Crystal & Space group & Theory & Remark & Formation energy from the elements [eV atom⁻¹] \\
\hline
In6TeS2Se3 & Cm & HSE06+D3(BJ) & doubtful: it includes the strain energy of another functional's geometry & -0.6 \\
ZnPbSeTe & P3m1 & SOGGA & doubtful: it includes the strain energy of another functional's geometry & -0.2 \\